HSE06 run on alpha-gallium(III) nitride, fluorine replacing nitrogen adjacent to sulfur replacing nitrogen, total magnetic moment 1 μB for q = +2 and 0 μB for q = +1 (remark: one charge is never the lowest (negative U); the pair isn't bound at some charges; such values missed their lab check) finished: emission width at 0 K (electron capture at charge +2) = 0.41 eV, emission width at 0 K (hole capture at charge +1) = 0.43 eV
r²SCAN run on amorphous indium zinc oxide with an atomic In:Zn ratio of 2:1, O atom (bonded to 2 In and 1 Zn; 3.02 Å from the defect) at interstitial H (charge -1; as H on metal; nearest metals Zn at 1.7 Å, In at 2.1 Å, In at 3.0 Å, Zn at 3.3 Å and In at 3.9 Å) (remark: not checked against measurements; a learned potential made the glass; usually not the lowest form at this charge; without the cell's charged background, about 0.2 eV higher per unit of positive charge; with the core hole its sign may differ) finished: initial-state O 1s binding-energy shift (relative to its element's mean in the defect-free film) = 0.03 eV, initial-state O 1s binding-energy shift (relative to the same atom without the defect) = -0.08 eV
DD-r2SCAN run on wurtzite aluminium nitride (No. 186), gallium replacing aluminum adjacent to a vacancy on the nitrogen sublattice, total magnetic moment 0 μB for q = +3 and 1 μB for q = +2 (remark: such values missed their lab check) finished: emission width at 0 K (electron capture at charge +3) = 0.55 eV
HSE06 run on cubic yttrium(III) oxide, cobalt replacing yttrium, most stable configuration of each charge state (remark: not checked against measurements) finished: relaxation volume (charge 0) = -12.3 Å³
r2SCAN ΔSCF on r2SCAN+rVV10 geometries run on OH-terminated anatase TiO2(001) (4.7 terminal OH nm⁻²), C atom (in C8H26N4Zr; bonded to 3 H and N; one of 8 alike) of reacted Zr(NMe2)4 (turned into C8H26N4Zr (with H2 from the slab, on O)), surface concentration Γ = 0.78 nm⁻² (remark: not checked against measurements; the real surface's full reconstruction is left out; other products may be lower) finished: core-level C 1s binding-energy shift (relative to C bonded to 3 H and N in gaseous Zr(NMe2)4, a mean over 8 such atoms) = 0.30 eV, initial-state part of the C 1s shift (relative to C bonded to 3 H and N in gaseous Zr(NMe2)4, a mean over 8 such atoms) = 1.19 eV, final-state (screening) part of the C 1s shift (relative to C bonded to 3 H and N in gaseous Zr(NMe2)4, a mean over 8 such atoms) = -0.89 eV
PBEsol run on (Zn, Zr) co-doped layered hexagonal AlN with 8.33% Zn and 8.33% Zr on the cation sites, layers held flat, on a wurtzite-phase (0001) template at +2% epitaxial strain, single quasirandom Al40Zn4Zr4N48 supercell (remark: not checked against measurements) finished: lattice constant a = 3.235 Å, lattice constant c = 4.427 Å
r2SCAN+rVV10 run on Au(111) (clean surface), Cl atom (in Cl3Ti; bonded to Ti; one of 3 alike) of the adsorbed product of the step TiCl4 → TiCl3* + Cl*, surface concentration Γ = 0.86 nm⁻² (remark: the real surface's full reconstruction is left out; the product may have lower forms) finished: bond length Cl-Ti = 2.19 Å, height above the adsorbate-free surface's top heavy atom = 3.2 Å
r2SCAN molecular dynamics run on bromine-modified silicon (100) (starting surface: clean, p(2×2) asymmetric dimers, amount added: 13.5 atoms/nm²), recoil ejection of SiBr3 from the surface, single 2.562 eV recoil event, entire SiBr3 fragment knocked perpendicularly away from the surface, initially held by 1 Si–Si bond with its Si atom 2.04 Å lower than the highest atom, lateral cell area 1.18 nm², 0 K finished: angle of its flight from the normal (as the Si2Br5 comes clear) = 12 degrees, kinetic energy of its lateral motion (as the Si2Br5 comes clear) = 0.01 eV, kinetic energy of its rotation and vibration (as the Si2Br5 comes clear) = 0.37 eV, kinetic energy of the slab (as the Si2Br5 comes clear) = 0.19 eV, largest displacement in the slab (as the Si2Br5 comes clear) = 0.54 Å
optB88-vdW//rev-vdW-DF2 run on Si3H8* → SiH3SiH2SiH2* + H* on the Ni-terminated δ-Ni2Si(100) surface (b < a < c setting) with 5.7 Cl/nm² preadsorbed, slab area 1.05 × 10⁻¹⁴ cm² per cell (remark: not checked against measurements; an adsorbed state may be short-lived; it may split as it lands; an adsorbate has partly split) finished: reaction energy (each species adsorbed separately) = -0.46 eV
HISS run on O_i point defect near the interface of a-Al2O3 on a-InGaZn4O7, 0.1 Å into a-Al2O3 from interface 1, q = +2: 2 O neighbors, q = -2: 2 Al + 3 Zn neighbors, E_F = E_VBM(a-InGaZn4O7), O2 molecule reference (remark: one site in one model; not checked against measurements) finished: formation energy (charge +2) = -1.00 eV
r²SCAN run on nickel disilicide (No. 225), diffusion of interstitial silver (remark: not checked against measurements) finished: migration barrier (in all three dimensions) = 1.03 eV, solution energy at the highest saddle (against bulk Ag) = 5.69 eV
HSE06-D3(BJ)//r2SCAN+rVV10 run on (101) face of α-cristobalite (SiO2) bearing 4.9 single silanols (≡Si–OH) per square nanometre, reaction Y-O-H* + SiH(NMe2)3 → Y-O-SiH(NMe2)2* + HNMe2 (next cycle's ligand exchange; following O-H* + YCp3 → O-Y(C5H5)2* + CpH and then O-Y(C5H5)2* + H2O → O-Y(C5H5)(OH)* + CpH and then O-Y(C5H5)(OH)* + H2O → O-Y(OH)2* + CpH; the grafted Y is bonded to three O and one OH of the surface), simulation box cross-sectional area: 1.63 nm2 (remark: r2SCAN+rVV10 missed its lab check on barriers; a barrierless path may exist; a higher saddle may lie on the way; a surface group had already gained or lost an atom, unlike in the equation; the reference surface relaxed to a lower form; the starting fragment isn't quite the equation's) finished: activation barrier (from the adsorbed state) = 1.19 eV, transition-state energy (relative to the separated reactants) = -0.02 eV, reverse barrier (from the adsorbed products) = 1.18 eV, overall barrier (largest rise from any state to a later one, desorption included) = 1.19 eV
r²SCAN run on near-interface Si vacancy bearing 3 H atoms in the HfO2/Si(001) stack, 3.1 Å deep in Si, interface 1, top HfO2/Si(001) interface (remark: one site in one model; includes a wider rearrangement of the stack; its rebonding leaves an atom further out short of a bond; not checked against measurements) finished: passivation reaction energy (negative if exothermic) exchanging atoms with H2 molecules (Fermi level at mid-gap of Si) = -1.63 eV
rev-vdW-DF2//r2SCAN+rVV10 run on Ti(OMe)4 adsorbed on bare monoclinic ZrO2(-111), adsorbed without dissociation, 0.75/nm² (remark: not checked against measurements; counts from the monomer, though the vapour can be largely dimers) finished: adsorption energy (negative if bound) = -3.19 eV
PBE0-D3(BJ)/SMD//B3LYP-D4 with no outer waters run on aqueous conversion of [Co(C5H7O2)(OH)(H2O)3]⁺ (octahedral, singlet, ligand bound by 2 carbonyl O) to [Co(C5H7O2)(OH)(H2O)3]⁺ (octahedral, quintet, ligand bound by 2 carbonyl O), ligand, in any protonation state: acetylacetonate (remark: not checked against measurements) finished: standard Gibbs energy change at 25 °C = -7.7 kJ/mol
PBEsol ΔSCF on r2SCAN+rVV10 geometries run on TiN(111), with a full layer of NH in the places of the next N, surface Ti atom (bonded to 3 N, and to 2 F of the adsorbate; 1.0 Å above the adsorbate-free surface's top heavy atom) beside reacted XeF2 (split into Xe (with no bond to the surface) and 2 × F (on Ti)), coverage 1.08 per nm² (remark: its lab check passed, but had no case like this; an idealized termination; its calibration, in a metal, may not carry over; other products may be lower) finished: core-level Ti 2p3/2 binding energy (from the Fermi level, calibrated to one measured line) = 456.05 eV
r2SCAN + Landauer transport run on Mn solute at the Σ9 (221)[1-10] STGB in bcc Mo, on Mo sites, solute coverage 1.12 atoms/nm² (remark: this method missed its lab check on pure metals' clean boundaries; what a magnetic solute adds depends strongly on the functional; the functionals differ on the solute's moment; may not be converged) finished: specific resistance of one spin channel alone (spin up) = 1.72 fΩ m², specific resistance of one spin channel alone (spin down) = 1.73 fΩ m²
rev-vdW-DF2 run on reaction CoCp(CO)2* → CoCp(CO)* + CO* on Si-terminated CoSi2(111) precovered with 3.4 (Cp) per nm², slab area 1.49 × 10⁻¹⁴ cm² per cell (remark: this method missed its lab check on clean surfaces' barriers; the barrier may be far too high, as the path may not begin at the reactant's lowest pose; the layer rearranges into a higher form than its reference, and a lower one may exist; the search may have missed a lower arrangement of the layer; it binds differently on the clean surface) finished: energy of the transition state less that on the clean surface, both relative to the gas = 1.16 eV
PBEsol on rescaled r2SCAN geometries run on ScAl (Pm-3m), free-standing 0.64 nm diameter [110] nanowire, 8 atoms per repeat, as Al4Sc4 (remark: not checked against measurements) finished: excess energy over the bulk crystal (0 K) = 1.250 eV/atom, excess energy per nominal surface area (0 K) = 1.70 J/m²
rev-vdW-DF2 run on solid C9H18N3O6Sb (SMILES CN(C)C(=O)[O][Sb]([O]C(=O)N(C)C)[O]C(=O)N(C)C), 4 formula units per primitive cell of the P21/c molecular crystal (remark: this method missed its lab check on differences between like compounds; probably too high, as the crystal has no thermal expansion or disorder) finished: sublimation entropy at 298 K and 1 bar = 260 J/(mol K)
r2SCAN on HSE06 geometries run on 3C-SiC (F-43m), Ir on Si's site, 3C polytype, charge 0, spin 1/2, about Cs symmetry, nucleus: Ir with 4 C at 1.99 to 2.00 Å, part of the defect and with the most spin (remark: transition-metal guests' couplings missed their lab check; probably depends on the cell's size; the orbital term is left out, and may be large; the isotropic part lacks core polarization; in a test radical the isotropic part was over 25% off the all-electron value) finished: axial ¹⁹³Ir hyperfine coupling b (A∥ = a + 2b) = 10.6 MHz
HSE06 run on HfZrO4 (Pc), Ag on Hf's site, net spin 2 μB at charge +1 and 1 μB at charge 0, in a metastable form at charge 0 (remark: the same atoms are lower as another defect) finished: mass-weighted displacement ΔQ between the charge states (+1/0) = 2.86 amu^½ Å, largest displacement of an atom between the charge states (+1/0) = 0.16 Å
r2SCAN+rVV10 run on 6-atom antimony nucleus on the clean ZrN(100) surface, most favorable lying-down configuration (remark: the flat form isn't level) finished: shortest Sb-Sb distance within the cluster = 2.83 Å, shortest distance to a surface N atom = 2.18 Å, net Bader charge on the cluster = -2.25 e, net Hirshfeld spin moment on the cluster = 0.0 μB, adhesion energy against the free cluster frozen in this shape (positive if bound) = 12.41 eV
r2SCAN + Landauer transport run on Co on the Si sublattice at the (101) twin in C54 TiSi2, 1.24 at./nm² of solute, a < b < c (remark: this method missed its lab check on pure metals' clean boundaries; what a magnetic solute adds depends strongly on the functional; the functionals differ on the solute's moment; may not be converged) finished: specific resistance added to the clean boundary's = 0.219 fΩ m², specific resistance = 1.20 fΩ m², mean electron reflection probability = 43.6 %, Landauer conductance per area = 0.3629 ×10¹⁵ S/m²